DFT results

## LiBa4B3N6 (Im-3m)
PET-OMAD-S (machine-learned potential) results
formation energy per atom: -1.04 eV per atom